Calculated properties

## monoclinic SrRu2SiBi2 (space group P21/m, No. 11)
DFT (r2SCAN) results
calculated density: 8.58 g/cc
energy above the convex hull of competing phases: 83 meV/atom
E_coh per atom: 4.43 eV per atom
N(E_F): 0.55 per eV per atom

## orthorhombic AlBN2 (space group Cmc21, No. 36)
DFT (r2SCAN) results
calculated density: 2.84 g/cc
energy above the convex hull of competing phases: 153 meV/atom
E_coh per atom: 6.19 eV per atom

## rhombohedral V7O9 (space group R3c, No. 161)
r2SCAN+U results
calculated density: 5.06 g/cc
energy above the convex hull of competing phases: 30 meV/atom

## triclinic PdCuC (space group P-1, No. 2)
DFT (r2SCAN) results
calculated density: 8.55 g/cc
energy above the convex hull of competing phases: 95 meV/atom
E_coh per atom: 5.19 eV per atom
N(E_F): 0.28 per eV per atom

## orthorhombic Sr2RhCu2 (space group Immm, No. 71)
DFT (r2SCAN) results
calculated density: 6.10 g/cc
energy above the convex hull of competing phases: 47 meV/atom
E_coh per atom: 3.50 eV per atom
N(E_F): 0.42 per eV per atom

## W3Ge (space group P42/nbc), no spin
DFT (r2SCAN) results
calculated density: 16.71 g/cc
E_coh per atom: 6.70 eV per atom
N(E_F): 0.54 per eV per atom

## Ag2Hg2GeO5 (space group P1)
r2SCAN+rVV10 results
calculated density: 8.44 g/cc
energy above the convex hull of competing phases: 36 meV/atom
E_coh per atom: 3.38 eV per atom

## orthorhombic Ti2Pt3 (space group Cmcm, No. 63)
DFT (r2SCAN) results
calculated density: 14.51 g/cc
E_coh per atom: 6.29 eV per atom
N(E_F): 0.56 per eV per atom